Computed values

| Crystal | Symmetry | System | Theory | Remark | Result |
|---|---|---|---|---|---|
| SnAgNi$_2$ | Fm-3m, No. 225 | - | DFT (r2SCAN) | - | ΔE$_f$ -0.01 eV per atom |
| HfZr3O8 | Pmm2 | +2% biaxial strain in the (001) plane | PET-MAD-S 1.6 (machine-learned potential) | - | energy relative to the unstrained structure 15.66 meV atom⁻¹; mean in-plane stress σ$_∥$ (positive = tensile) 10.79 GPa |
| InSb$_3$Te$_6$ | - | sheet, lattice fixed to that of BiSb$_3$Te$_6$ | hybrid DFT (HSE06) | doubtful | CBM depth below vacuum 4.76 eV |
| GaIn$_2$NAs$_2$ | P3m1, No. 156 | - | PET-OMat-S (machine-learned potential) | without LO-TO splitting | highest-frequency Γ mode without LO–TO splitting 529 1/cm |